We ran PBEsol on HSE06 geometries on a silicon–copper defect pair (Si_Hf–Cuᵢ) in baddeleyite-type HfO₂ (charge 0, spin 1/2, about C1 symmetry, nucleus: O with 3 Hf at 2.04 to 2.21 Å and 1 Cu at 2.22 Å, 2.22 Å from the atom with the most spin) and found that its isotropic ¹⁷O HFCC is -28.1 MHz, its axial component of the ¹⁷O hyperfine tensor, (A∥ − A_iso)/2 is -4.37 MHz, its ¹⁷O nuclear quadrupole coupling e²Qq/h is -0.69 MHz and its net spin within the atom's Voronoi cell is 0.033 electrons.